{"formula": "Al8As6S3", "sg": "Cmc2_1, no. 36", "xc": "r2SCAN+rVV10", "mass density [g/cc]": 3.27, "decomposition energy (negative if stable) [meV per atom]": 29, "cohesive energy per atom [eV per atom]": 4.16}